formula & case & functional & result \\
\hline
clean InAs(110) & reaction NH3 → NH2* + H* (dissociative adsorption), 1.57 nm² supercell & r2SCAN+rVV10 & Bader net atomic charge on the reacting In atom, transition state 1.02 e; Bader net atomic charge on the reacting As atom, transition state -0.53 e; Bader net atomic charge on the reacting N atom, transition state -1.23 e; Bader net atomic charge on the reacting H atom, transition state 0.04 e \\
clean InP(110) & etch step XeF2(g) → 2 F (each on 1 In) + Xe (near the surface, with no covalent bond to it) (XeF2 breaking its Xe-F bond), 1.47 nm² supercell & r2SCAN+rVV10 & QTAIM charge of the reacting In atom in the transition state 1.11 e; QTAIM charge of the reacting Xe atom in the transition state 0.83 e; QTAIM charge of the reacting F atom in the transition state -0.72 e \\